{"compound": "InAu6Sb", "space_group": "Pmm2", "system": "-1.5% uniaxial deformation along [100]", "method": "PET-MAD-S 1.6 (machine-learned potential)", "remark": "doubtful: it relaxed to a cell whose proportions differ from the given one's by over 8%", "energy relative to the unstrained cell [meV/atom]": 0.457, "uniaxial stress, positive in tension [GPa]": -0.493}
{"compound": "wurtzite InAs", "system": "+1% uniaxial deformation along [0001]", "method": "rMS-RPBEl", "energy relative to the unstrained cell [meV/atom]": 0.846, "uniaxial stress, positive in tension [GPa]": 1.004}
{"compound": "V2NbGa2", "space_group": "P4/mbm", "system": "-1.6% uniaxial strain along [110]", "method": "SevenNet-0 (machine-learned potential)", "remark": "doubtful: it relaxed to a cell whose proportions differ from the given one's by over 8%", "energy relative to the unstrained cell [meV/atom]": 1.076, "uniaxial stress, positive in tension [GPa]": -1.448}
{"compound": "Sn2Ge5Te7", "space_group": "R-3m", "system": "-2% uniaxial deformation along [0001]", "method": "PET-OMAD-S (machine-learned potential)", "energy relative to the unstrained cell [meV/atom]": 1.481, "uniaxial stress, positive in tension [GPa]": -0.839}